According to GGA-PBE, Ga$_{2}$TeS [R-3m, rhombohedral] has a formation energy of -0.25 eV per atom.
According to LDA, TiSiO$_{4}$ [Cmmm, orthorhombic] (-1% biaxial strain in the (001) plane) has a hole mass (harmonic mean over directions) of 1.547 m_e, an energy relative to the unstrained cell of 2.753 meV/atom and a mean in-plane stress, positive in tension of -5.099 GPa.
At the PBE+U level, EuPtCl$_{4}$ [Pbcn, orthorhombic] shows a lattice constant a of 6.871 Å, a lattice constant b of 12.41 Å and a lattice constant c of 7.287 Å.
According to GGA-PBEsol, HfTa [R-3m, rhombohedral] has a density of 15.12 g/cm³, a mean distance to the nearest neighbour of 3.033 Å, a lattice constant a of 3.033 Å, a lattice constant c of 14.87 Å and a mean distance from the Hf site to its 12 nearest neighbours of 3.033 Å.
According to r2SCAN+rVV10, ZrTiSi$_{2}$ [Pmn2$_{1}$, orthorhombic] has a density of states within about 0.2 eV of the Fermi level of 0.276 states/eV per atom.
According to PET-MAD-S 1.6 (machine-learned potential), CuZn2ScS4 [I-42m] has a lowest optical phonon at the zone centre (negative if imaginary) of 83.54 cm⁻¹.
According to PBE0@PBE, CdZn3Te4 [Cm] has a calculated band gap of 2.57 eV.
At the GGA-PBE level, Sc$_{6}$GaTe$_{2}$ [P-62m, hexagonal] (remark: doubtful: it includes the strain energy of another functional's geometry) shows a formation energy of -0.71 eV per atom.